When a N dopant on an O site (N_{O}) (site 2 of 3) in Pb3Hf2SnO9 [P3m1] (1 out of 18) is calculated with PBEsol+SOC, the total magnetic moment per cell is 1.003 μB, the largest on-site spin moment is 0.478 μB and the max. abs. orbital moment on a single atom is 0.002 μB.
We ran r²SCAN on a Ge dopant on a Ga site (Ge_{Ga}) in AgCd2GaSe4 [I-42m] (1 out of 5) (remark: doubtful: the moment doesn't fit the electron count, so bands are partly filled on this k-mesh) and found that its total magnetic moment per cell is 0.750 μB and its largest on-site spin moment is 0.124 μB.
We ran r²SCAN+rVV10 on a neutral Ge vacancy (site 1 of 2) in Mn2FeGe3 [Cmmm] (36-atom cell) (remark: doubtful) and found that its total magnetic moment per cell is 39.3 μB.
When a Sn dopant on a Nb site (Sn_{Nb}) in high-temperature tetragonal NbPO5 (1 out of 4) is calculated with LDA, the total magnetic moment per cell is 0.976 μB and the largest on-site spin moment is 0.370 μB.
We ran PBEsol on Te substituting for I (site 2 of 5) in Y6NiI10 [P-1] (5% Te) (remark: doubtful: the moment doesn't fit the electron count, so bands are partly filled on this k-mesh) and found that its total magnetic moment per cell is 0.500 μB and its largest on-site spin moment is 0.019 μB.
We ran r²SCAN+rVV10 on a Co dopant on a Ga site (Co_{Ga}) in AgZn2GaSe4 [Pm] (1 out of 4) (remark: doubtful: the moment doesn't fit the electron count, so bands are partly filled on this k-mesh) and found that its total magnetic moment per cell is 2.222 μB and its largest on-site spin moment is 2.362 μB.
When a neutral Ba vacancy (8-fold site) in Ba2SiSe4 [Ama2] (28-atom cell) is calculated with PBEsol+SOC (remark: doubtful: the moment doesn't fit the electron count, so bands are partly filled on this k-mesh), the total magnetic moment per cell is 1.452 μB, the largest on-site spin moment is 0.297 μB and the max. abs. orbital moment on a single atom is 0.025 μB.
When a neutral V-on-Sc antisite in ScVO4 [P2/c] (48-atom cell) is calculated with BLYP, the total magnetic moment per cell is 2 μB and the largest on-site spin moment is 1.575 μB.
When a neutral Se vacancy (V_{Se}) (site 4 of 5) in Hf2ZrSn2Se10 [P-3m1] (periodic cell with 45 atoms) is calculated with rVV10 (remark: doubtful: the moment doesn't fit the electron count, so bands are partly filled on this k-mesh), the total magnetic moment per cell is 1.386 μB and the largest on-site spin moment is 0.252 μB.
We ran PBEsol+SOC on Ni substituting for Zr in ZrO2 [P42/nmc] (1 in 8) and found that its total magnetic moment per cell is 3.927 μB, its largest on-site spin moment is 1.955 μB and its max. abs. orbital moment on a single atom is 0.115 μB.
When a neutral Zn-on-Te antisite in Zn4Se3Te [I-42m] (32-atom cell) is calculated with PBEsol (remark: doubtful: the moment doesn't fit the electron count, so bands are partly filled on this k-mesh), the total magnetic moment per cell is 0.815 μB and the largest on-site spin moment is 0.100 μB.
We ran r²SCAN on a neutral Li vacancy (V_{Li}) in argyrodite Li6PO5Cl (periodic cell with 52 atoms) and found that its total magnetic moment per cell is 1 μB and its largest on-site spin moment is 0.809 μB.
When a neutral Rh vacancy (V_{Rh}) in RuRhCo [I4mm] (periodic cell with 27 atoms) is calculated with r²SCAN+rVV10 (remark: doubtful), the total magnetic moment per cell is 21.21 μB.
We ran HSE12 on a neutral Ca vacancy (V_{Ca}) (site 2 of 2) in SrCa4S5 [C2/m] (periodic cell with 30 atoms) (remark: doubtful) and found that its total magnetic moment per cell is 2 μB.
When neutral Te on the Ga site (Te_{Ga}) (next to 3 Se and 1 Te) in Ga2Se2Te [Cc] (periodic cell with 40 atoms) is calculated with r²SCAN, the total magnetic moment per cell is 1 μB and the largest on-site spin moment is 0.216 μB.
When Ti substituting for Sc in KNa2ScBr6 [R3] (1 in 4) is calculated with MS0, the total magnetic moment per cell is 0.998 μB and the largest on-site spin moment is 0.933 μB.
When a Ni dopant on a vanadium site (Ni_{V}) in MgV2O4 [I41/amd] (1 out of 8) is calculated with HISS, the total magnetic moment per cell is 1 μB and the largest on-site spin moment is 1.751 μB.
When a neutral Li vacancy (V_{Li}) (next to 3 Li and 3 N) in Li6NCl3 [P-3m1] (periodic cell with 40 atoms) is calculated with WC, the total magnetic moment per cell is 1 μB and the largest on-site spin moment is 0.372 μB.
We ran PBEsol on a neutral Ag vacancy (site 2 of 2) in AgH2SO5 [P-1] (36-atom cell) and found that its total magnetic moment per cell is 1 μB and its largest on-site spin moment is 0.400 μB.
We ran r²SCAN on a Ta dopant on a Mo site (Ta_{Mo}) in scheelite-type CaMoO4 [I41/a] (1 out of 8) and found that its total magnetic moment per cell is 1 μB and its largest on-site spin moment is 0.142 μB.
When a P dopant on a Si site (P_{Si}) in Ni2SiO4 spinel (1 out of 8) is calculated with HLE16, the total magnetic moment per cell is 31 μB and the largest on-site spin moment is 1.478 μB.
When Ga substituting for Sn in HfSnO4 [P-421m] (1 in 4) is calculated with PBEsol (remark: doubtful), the total magnetic moment per cell is 0.163 μB and the largest on-site spin moment is 0.020 μB.
When Co substituting for Au in Ba3Au2Zn2As4 [P-3m1] (1 in 6) is calculated with r²SCAN, the total magnetic moment per cell is 2 μB and the largest on-site spin moment is 1.811 μB.
We ran r²SCAN on Y substituting for Am in a sheet of AmOBr (12.5% Y) and found that its total magnetic moment per cell is 42 μB and its largest on-site spin moment is 6.023 μB.
We ran TASK on a Br dopant on a Cl site (Br_{Cl}) (3-fold site) in Na2Mn3Cl8 [R-3m] (1 out of 16) and found that its total magnetic moment per cell is 30 μB and its largest on-site spin moment is 4.637 μB.
We ran r²SCAN on a Cu dopant on a Sn site (Cu_{Sn}) in Pb6Sn2S7Se [Pmmm] (1 out of 4) (remark: doubtful: the moment doesn't fit the electron count, so bands are partly filled on this k-mesh) and found that its total magnetic moment per cell is 0.556 μB and its largest on-site spin moment is 0.213 μB.
We ran LDA on a P dopant on an O site (P_{O}) (site 2 of 3) in CaSeO3 [P21/c] (1 out of 24) and found that its total magnetic moment per cell is 1.001 μB and its largest on-site spin moment is 0.321 μB.
When a Ba dopant on a Cs site (Ba_{Cs}) (site 1 of 2) in Cs3RhF6 [R-3] (1 out of 9) is calculated with BLYP, the total magnetic moment per cell is 1 μB and the largest on-site spin moment is 0.391 μB.
When a Zn dopant on a Co site (Zn_{Co}) in CoPt3 [Pm-3m] (1 out of 8) is calculated with r²SCAN+rVV10 (remark: doubtful), the total magnetic moment per cell is 19.67 μB.
When an Y dopant on a Ta site (Y_{Ta}) in Ba3SrTa2O9 [P-3m1] (1 out of 4) is calculated with optPBE-vdW, the total magnetic moment per cell is 2 μB and the largest on-site spin moment is 0.512 μB.
When Rb6Zn3PTe5 [P1] (middle dopant pair) is calculated with r²SCAN, the total magnetic moment per cell is 2 μB, the largest on-site spin moment is 0.455 μB and the pairwise interaction energy ΔE_int (positive = repulsive) is -0.013 eV.
When an Au dopant on a Sc site (Au_{Sc}) in hexagonal delafossite ScCuO2 (1 out of 8) is calculated with r²SCAN, the total magnetic moment per cell is 2 μB and the largest on-site spin moment is 0.753 μB.